Computed values

With harmonic transition-state theory on rev-vdW-DF2, we obtain for the surface reaction CH3CH(CH3)OH_ads → CH3CH(CH2)OH_ads + H_ads on Rh(111) with 9.9 × 10¹⁴ cm⁻² of preadsorbed F (1.01 nm² cell) (remark: this method missed its lab check on clean surfaces' barriers; may be too fast, as any rise to the separated fragments isn't counted) a 200 °C forward rate constant, log10(k/s⁻¹) of 5.5, a 300 °C forward rate constant, log10(k/s⁻¹) of 6.8 and a 400 °C forward rate constant, log10(k/s⁻¹) of 7.7. Calculations on Si in place of C close to the boundary between the SiO2 film and the 4H-SiC(1-100) substrate (2.1 Å into the 4H-SiC from interface 2, at a site bonded to 4 Si, Fermi level at the VBM of 4H-SiC, against Si and graphite) with HSE06 (remark: one site in one model; includes a wider rearrangement of the stack; its rebonding leaves an atom further out short of a bond; not converged with the cell's size; not checked against measurements) yield an E^f (q = +4) of 2.61 eV. With PBEsol, we obtain for the band of the rock of CH2 bonded to C and Zn (mixed with the rock of CH3 bonded to C; one mode per cell) at the reacting site after the step Hf-O-H* + ZnEt2 → Hf-O-ZnEt* + C2H6 (earlier: HfCl4 binds at O-H and loses Cl as HCl, then H2O replaces the grafted group's Cl with OH, releasing HCl (three times)) on alpha-cristobalite SiO2 (101) surface carrying 4.9 × 10¹⁴ single silanols/cm² (1.6 nm² cell) (remark: such values missed their lab check in r2SCAN+rVV10; another conformer than in r2SCAN+rVV10; the product may have lower forms) a harmonic normal-mode frequency of 623 cm-1. Calculations on V_Zr–V_Si complex in dizirconium silicide (space group I4/mcm) with PBEsol (remark: the same calculation in r2SCAN missed its lab check on diffusion in compounds; its lowest form is 2 × Si vacancy plus Si on Zr's site) yield an activated-state energy for defect transport in the c direction, measured from the unreconstructed structure of 0.77 eV. With RPBE//rev-vdW-DF2, we obtain for the reaction Mo(CH2CHCH2)Cp(CO)2* + O* → Mo(CH2CHCH2)Cp(CO)* + CO2* on Mo(111) (remark: the barrier may be far too high, as the path may not begin at the reactant's lowest pose; only an estimate, as no saddle converged) an E_a relative to separately adsorbed reactants of 1.53 eV. With r²SCAN, we obtain for an O atom (bonded to 2 In and 1 Zn; to 3 In and 1 Zn without the defect; 2.78 Å from the defect) at an O vacancy with one H 3.4 Å away (charge -1; as H on metal; the missing O was bonded to 3 In and 1 Zn; the metals nearest to the vacant site are Ga at 1.6 Å, In at 1.7 Å, In at 2.4 Å, Zn at 3.0 Å and In at 3.6 Å) in a-In–Ga–Zn–O with cation ratio In:Ga:Zn = 2:1:1 (remark: such values missed their lab check; a learned potential made the glass; metals trap two of the electrons, and in HSE06 such forms are almost never as stable as charge +1) an electric quadrupole coupling constant C_Q of the O-17 nucleus of 4.78 MHz and an EFG asymmetry parameter η of 0.34. Calculations on H2O adsorbed on Si-terminated tetragonal WSi2(112) precovered with 14.5 O per nm² (1.24 nm² cell) with rev-vdW-DF2 (remark: this method missed its lab check on clean surfaces; the surface itself rearranges; the layer rearranges into a higher form than its reference, and a lower one may exist; the layer has a lower arrangement that the search missed; may include a further rebuilding of the surface) yield an adsorption energy (negative values indicate binding) of -1.30 eV and a coverage-induced change in adsorption energy from the clean surface (positive if weaker) of -0.85 eV. Calculations on one Ru adatom at the A step of Re(0001), the step with a square microfacet with transition-state theory on r2SCAN+rVV10 (remark: this method missed its lab check on barriers) yield a hopping rate per path along the step edge, at its foot, at 25 °C of 7.7e-08 s⁻¹, a hopping rate per path along the step edge, at its foot, at 100 °C of 0.00078 s⁻¹, a hopping rate per path along the step edge, at its foot, at 250 °C of 29 s⁻¹ and a hopping rate per path along the step edge, at its foot, at 400 °C of 9800 s⁻¹. Calculations on the reaction O-H* + MgCp2 → O-Mg(C5H5)* + CpH (first ligand exchange) on hydroxylated α-Al2O3(0001) surface with 5.1 nm⁻² terminal and 5.1 nm⁻² bridging OH (1.37 nm² cell) with r2SCAN+rVV10 (remark: not checked against measurements; a ligand has slipped in that state; includes a rearrangement of the surface; other bonds change too) yield a binding energy of the reactant to the surface (negative if bound) of -1.52 eV. With ωB97M-V//r2SCAN+rVV10, we obtain for the reaction Zr(tfac)4* → Zr vacancy + Zr(tfac)4(g) (tfac = trifluoroacetylacetonate) at a top Zr atom (originally bonded to 6 F) on β-ZrF4 (100) surface (1.54 nm² cell) (remark: not checked against measurements; a state may be metastable; crowded by its periodic images) a ΔE_des of the etch product of 3.38 eV. Calculations on a shorted metal-ferroelectric-metal structure of Pca2_1 Hf0.5Zr0.5O2(001) with W(110) as top and bottom electrodes (8 cation planes thick, ordered alloy, bcc W strained to fit the film, abrupt single-domain model, polarization counted from cubic fluorite, with Mo in place of the metal of the electrode's first plane at its top interface) with TASK on r2SCAN+rVV10 geometries (remark: not checked against measurements; such voltages were far off in lab checks, mostly with the wrong sign) yield a (φ_n^top − φ_n^bottom)/e at zero displacement field of -0.17 V. With r2SCAN with HSE06 band edges, we obtain for Sc substituting for Al in InAlP2 (space group P-4m2) (in the growth that favours it most, with chemical potentials relative to the elements of -3.39 eV for Sc and -1.49 eV for Al) (remark: the defect may not keep this charge in a larger cell; not checked against measurements) a formation energy at the VBM for charge state -2 of 6.58 eV. Calculations on the protonolysis reaction AlH(CH3)2 + (CH3)2NNH2 → Al(CH3N(CH3)NH)(CH3)2 + H2 in the gas phase with transition-state theory with Eckart tunneling on ωB97M-V//ωB97X-D3(BJ) (remark: this method missed its lab check on rates) yield a log10 of the high-pressure-limit rate constant (cm³ molecule⁻¹ s⁻¹) at 100 °C of -15.8, a log10 of the high-pressure-limit rate constant (cm³ molecule⁻¹ s⁻¹) at 200 °C of -15.7, a log10 of the high-pressure-limit rate constant (cm³ molecule⁻¹ s⁻¹) at 300 °C of -15.6 and a log10 of the high-pressure-limit rate constant (cm³ molecule⁻¹ s⁻¹) at 400 °C of -15.4. With ωB97M-V/SMD//B3LYP-D4, we obtain for the transformation of CH3C(O)OOH plus GeF2(OH)(GeH3) into CH3COOH plus GeF2(OH)(OGeH3) under aqueous conditions (undissociated molecules at 1 mol/L in pure water, no explicit solvent) (remark: checked against only a few measurements) a change in Gibbs energy on reaction at 25 °C of -342.1 kJ mol⁻¹ and a reaction energy (electronic, no ZPE or thermal corrections) of -351.3 kJ mol⁻¹. Calculations on one impact of a neutral 15 eV Ar atom on uncovered amorphous InGaZnO4 surface (incident along the normal, aimed at a point 0.1 Å from the highest In atom, on a line that passes 1.69 Å from O at the top and 0.10 Å from In 1.2 Å below the top, slab at 0 K, depths below the host's highest atom, negative above it) with r2SCAN molecular dynamics (remark: one trajectory, not a mean; a learned potential made the glass) yield a lattice kinetic energy of the slab at time 54.1 fs of 6.25 eV, a lattice kinetic energy of the slab at time 66.8 fs of 6.18 eV, a lattice kinetic energy of the slab at time 79.3 fs of 6.15 eV, a lattice kinetic energy of the slab at time 122.3 fs of 4.28 eV and a lattice kinetic energy of the slab at time 206.3 fs of 4.11 eV. With r²SCAN, we obtain for an O atom (neighbours Ga at 1.85 Å (which has 4 O), Ga at 1.92 Å (4 O), In at 2.11 Å (5 O); 2.26 Å from the defect) at an O vacancy (charge +2; the missing O was bonded to 1 In and 2 Ga; nearest metals Ga at 2.0 Å, Ga at 2.3 Å, In at 2.5 Å, Ga at 2.9 Å and Ga at 3.1 Å) in amorphous In-Ga oxide (In:Ga = 1:2) (remark: such values missed their lab check; a learned potential made the glass) an electric quadrupole coupling constant C_Q of the O-17 nucleus of 5.31 MHz and an EFG asymmetry parameter η of 0.54. Calculations on an O atom (neighbours In at 2.08 Å (which has 4 O), In at 2.23 Å (5 O), In at 2.24 Å (6 O); 3.19 Å from the defect) at interstitial H (charge -1; as H on metal; nearest metals In at 1.8 Å, In at 2.0 Å, In at 2.1 Å, Ga at 3.2 Å and In at 3.5 Å) in amorphous ternary oxide containing indium and gallium in a mole ratio of 2 to 1 with HSE06 ΔSCF on r2SCAN geometries (remark: not checked against measurements; a learned potential made the glass; usually not the lowest form at this charge; without the cell's charged background, about 0.2 eV higher per unit of positive charge) yield an O 1s core-level shift (CLS) from the mean O binding energy in the pristine film of -0.08 eV. With HSE06, we obtain for C substituting for O adjacent to Sc substituting for Hf in ferroelectric orthorhombic hafnia (charge 0, spin 1/2, on the O site with 3 Hf at a mean 2.10 Å, about C1 symmetry, nucleus: Sc with 6 O at 2.05 to 2.31 Å and 1 C at 2.21 Å, part of the defect, 2.21 Å from the atom with the most spin) (remark: transition-metal guests' couplings missed their lab check; this charge is never the stable one; the electron may be partly the host's own) an isotropic component of the ⁴⁵Sc hyperfine interaction of 0.65 MHz and an axial anisotropic part b of the scandium-45 hyperfine tensor (A∥ = a + 2b) of 4.58 MHz. Calculations on an Al atom (in C4H10Al; bonded to 2 C, and to Cl of the surface) of reacted AlEt3 (split into C4H10AlCl (with Cl from the slab, with no bond to the surface) and C2H5 (on Si)) on Si0.5Ge0.5(100)-(2×1), with one Cl on each dimer atom (coverage 0.82 per nm²) with HSE06 ΔSCF on r2SCAN+rVV10 geometries (remark: its lab check passed, but had no case like this; one random arrangement of the alloy; its calibration, in a metal, may not carry over; other products may be lower) yield an Al 2p3/2 BE (vs. E_vac of the adsorbate-free surface, one-point calibration to experiment) of 78.49 eV. Calculations on an ordered monolayer of the amine C8H19N (R-NH2 → RNH2*, R = octyl) on clean rutile GeO2(110) slab (2.8 molecules per nm², 1 per cell) with rev-vdW-DF2 (remark: this kind of calculation missed its lab check; sensitive to the slab's thickness; such tilts were far too large) yield a chain tilt with respect to the substrate normal of 59 deg. With PBEsol ΔSCF on r2SCAN+rVV10 geometries, we obtain for an F atom (bonded to C; one of 2 alike) of intact adsorbed CF3 on Ir(111) with a quarter monolayer of O adsorbed at fcc hollows in a (2×2) pattern (coverage 0.98 per nm²) (remark: not checked against measurements; a bond of the surface opens) a BE(F 1s) + Φ(adsorbate-free surface) − BE(F 1s, F bonded to H in HF gas) of -1.89 eV. With HSE06+D3(BJ)//r2SCAN+rVV10, we obtain for Sn_4 adsorbed on a 2D h-BN monolayer (unreacted with the surface) (remark: the same calculation in r2SCAN+rVV10 missed its lab check) a flat-lying to heaped or upright conversion energy of 0.50 eV. Calculations on an F atom (bonded to Xe, and to Ga of the surface) of intact adsorbed XeF2 on clean (10-10)-oriented GaN surface (coverage 1.01 per nm²) with r2SCAN ΔSCF on r2SCAN+rVV10 geometries (remark: not checked against measurements; at best metastable, as a reacted form is lower) yield a F 1s BE shift, initial-state part (reference: F bonded to Xe in gas-phase XeF2) of 0.79 eV. Calculations on Mn adatom on a freestanding 2H-MoS2 monolayer with HSE06 (remark: such sites, shapes and spins missed their lab check) yield a height of the Mn atom above the outermost atomic plane (q = +1) of 1.85 angstrom, a Mn Bader charge, charge state +1 of 0.87 e, a d(Mn–S) to the nearest neighbour at q = 0 of 2.60 angstrom, a height of the Mn atom above the outermost atomic plane (q = 0) of 1.83 angstrom and a Mn Bader charge, charge state 0 of 0.77 e.